First-principles data

Task: estimate the r2SCAN result for SrTcPH (space group P4/nmm).
Answer: L* 68, a* -8, CIELAB b* 2 and C* value in CIELAB color space 9

Task: estimate the r2SCAN result for Ti5Ta2Rh (space group Fmm2).
Answer: L* 81, a* -3, CIELAB b* 5 and C* value in CIELAB color space 6

Task: estimate the r2SCAN result for MgNb2Co2 (space group P4/mbm).
Answer: L* 79, a* 0.00, CIELAB b* -1 and C* value in CIELAB color space 1

Q: What does r2SCAN give for ordered Zr0.8Ti0.2N (space group I4/m)?
A: The L* is 93, the a* is -2, the CIELAB b* is 18 and the C* value in CIELAB color space is 18.

Q: What does r2SCAN give for SrIr4Zn8 (space group I4/mmm)?
A: The L* is 73, the a* is 6, the CIELAB b* is 9 and the C* value in CIELAB color space is 10.

Q: What does r2SCAN give for Sr3Au3Sn2 (space group Cmcm)?
A: The L* is 77, the a* is 0.00, the CIELAB b* is 5 and the C* value in CIELAB color space is 5.

Task: estimate the r2SCAN+rVV10 result for Sr2SbO2Te2 (space group C2/m).
Answer: L* 58, a* 6, CIELAB b* 2 and C* value in CIELAB color space 7

Task: estimate the r2SCAN result for BaCu5In (space group I-4m2).
Answer: L* 80, a* 8, CIELAB b* 6 and C* value in CIELAB color space 10

Q: What does r2SCAN give for YHfNi2P2 (space group P63/mmc)?
A: The L* is 67, the a* is 13, the CIELAB b* is 1 and the C* value in CIELAB color space is 13.

Q: What does r2SCAN give for AgTa3S6 (space group P63/mcm)?
A: The L* is 59, the a* is -1, the CIELAB b* is -6 and the C* value in CIELAB color space is 6.

Q: What does r2SCAN give for Li9Al4Sn5 (space group P-3m1)?
A: The L* is 81, the a* is -3, the CIELAB b* is -6 and the C* value in CIELAB color space is 7.

Task: estimate the r2SCAN result for Rh2In2Ga (space group Immm).
Answer: L* 73, a* 5, CIELAB b* 9 and C* value in CIELAB color space 10

Task: estimate the r2SCAN result for GdHg (space group Pm-3m).
Answer: L* 78, a* 2, CIELAB b* 7 and C* value in CIELAB color space 7

Task: estimate the r2SCAN result for Zr3Al (space group P63/mmc).
Answer: L* 79, a* 1, CIELAB b* -2 and C* value in CIELAB color space 2

Q: What does r2SCAN give for VCoRhGe (space group I-4m2)?
A: The L* is 81, the a* is -1, the CIELAB b* is -1 and the C* value in CIELAB color space is 2.

Q: What does r2SCAN give for LaMg2Pd2Sn2 (space group R-3m)?
A: The L* is 70, the a* is -3, the CIELAB b* is 0.00 and the C* value in CIELAB color space is 3.

Task: estimate the r2SCAN result for Y2RuGe (space group P21/m).
Answer: L* 77, a* 1, CIELAB b* 1 and C* value in CIELAB color space 2

Task: estimate the r2SCAN result for Hf3ZrN (space group Immm).
Answer: L* 78, a* 0.00, CIELAB b* 4 and C* value in CIELAB color space 4

Q: What does r2SCAN give for Ba3Au2Zn4 (space group C2/m)?
A: The L* is 84, the a* is -4, the CIELAB b* is 8 and the C* value in CIELAB color space is 9.

Q: What does r2SCAN give for Sc2RuCu (space group P4/mmm)?
A: The L* is 74, the a* is 0.00, the CIELAB b* is 2 and the C* value in CIELAB color space is 2.

Q: What does r2SCAN give for ZrTaRh2 (space group Amm2)?
A: The L* is 78, the a* is -2, the CIELAB b* is 3 and the C* value in CIELAB color space is 4.

Q: What does r2SCAN give for Sc2GaAl2 (space group P4/mbm)?
A: The L* is 79, the a* is 0.00, the CIELAB b* is 0.00 and the C* value in CIELAB color space is 0.00.

Task: estimate the r2SCAN result for Ba2PdPt3Zn4 (space group P-4m2).
Answer: L* 77, a* 7, CIELAB b* 3 and C* value in CIELAB color space 8

Q: What does r2SCAN give for SrPd3O6 (space group Cmmm)?
A: The L* is 71, the a* is -3, the CIELAB b* is 1 and the C* value in CIELAB color space is 3.